First-principles data

1. Ru2MgSi2 in I4/mmm: r2SCAN highest vibration at Γ, without the longitudinal shift 481 cm⁻¹, lowest optical vibration 130 cm⁻¹, root-mean-square frequency of the vibrations 278 cm⁻¹
2. SrLiAs in Pnma: HSE06 theoretical least direct gap 1.71 eV, density 4.06 g/cm³, energy above competing phases -62 meV/atom
3. RuAcGe in P4/nmm: phonons alone in r2SCAN, at 300 K mean free path of electrons at 300 K 3.4 nm
4. AuRa in P6_3/mmc: r2SCAN magnetic moment 0.00 μB/atom
5. Nb2SeSI2 in Imm2: r2SCAN+rVV10 with independent particles and r2SCAN+rVV10's gap electronic permittivity by independent particles 11.54, spread of the onset of absorption between polarisations 0.34 eV
6. Bi2Br3Cl3 in P-3: G0W0 with the Bethe-Salpeter equation (from r2SCAN) theoretical optical gap by G0W0 and the Bethe-Salpeter equation 4.23 eV, energy of the lowest direct exciton by G0W0 and the Bethe-Salpeter equation 4.26 eV, theoretical binding energy of the exciton that the optical gap counts 0.53 eV
7. In4MgLi in I4/mcm: r2SCAN formation energy -0.11 eV/atom
8. BaPtAs in P63/mmc: PBEsol with the coupling to phonons Sommerfeld coefficient γ 12.12 mJ/(mol K²)